Simulation summary

Task: estimate the HSE result for defect chalcopyrite manganese thiogallate (remark: without scattering by spins).
Answer: κ<sub>ph</sub>(300 K) along a from HSE06 Boltzmann transport calculations 10.28 W m⁻¹ K⁻¹, phononic thermal conductivity κ<sub>ph</sub> parallel to the crystallographic b axis at 300 K from the BTE at the HSE06 level 10.28 W m⁻¹ K⁻¹, c-axis lattice thermal conductivity at 300 K from the Boltzmann transport equation with HSE06 14.79 W m⁻¹ K⁻¹, orientation-averaged phonon thermal conductivity at 300 K excluding phonon-isotope scattering (BTE with the HSE06 hybrid functional) 11.92 W m⁻¹ K⁻¹ and lattice thermal conductivity (LTC) along the highest-LTC direction, HSE06-BTE, 300 K 14.79 W m⁻¹ K⁻¹

Q: What does r2SCAN+rVV10 give for GaCu<sub>3</sub>Ca<sub>4</sub> (Pmm2)?
A: The elastic shear modulus is 18 GPa and the modulus of elasticity is 46 GPa.

Task: estimate the r2SCAN+rVV10 result for the (10-1) surface of InTe5 (Cm).
Answer: specific surface energy 0.36 J m⁻²

Q: What does r²SCAN give for Pt<sub>6</sub>CaP<sub>2</sub> (Pa-3)?
A: The plasma frequency anisotropy ω<sub>p</sub>,mid/ω<sub>p</sub>,max along the principal axes is 1, the flat-surface solar absorptance is 45 %, the luminous transmittance in daylight (10 nm film) is 27 %, the localized surface plasmon resonance quality factor −ε<sub>1</sub>/ε<sub>2</sub> at 532 nm is 0.00, the optical reflectance for 532 nm light is 48 % and the difference in reflectivity between polarization directions at a wavelength of 532 nm is 0 points.

Q: What does r2SCAN+U give for zircon erbium orthovanadate?
A: The ΔE<sub>f</sub> is -3.25 eV/atom.

Q: What does HSE give for K2Ti12O25 (P1)?
A: The ρ is 3.55 g/cc and the E<sub>hull</sub> (compound itself excluded from the hull) is 15 meV/atom.

Q: What does r²SCAN give for GaSc<sub>7</sub>Y<sub>8</sub> (P-6m2) (remark: the magnetic order is undecided)?
A: The largest atomic magnetic moment is 0.63 Bohr magnetons, the saturation magnetic polarisation J<sub>s</sub> is 0.14 T and the absolute DOS spin polarization at E<sub>F</sub> is 27 %.

Q: What does r2SCAN+rVV10 give for Cu2TiSe3 (C2/m)?
A: The ρ is 5.97 g/cc, the E<sub>hull</sub> (compound itself excluded from the hull) is -11 meV/atom and the cohesive energy is 4.31 eV/atom.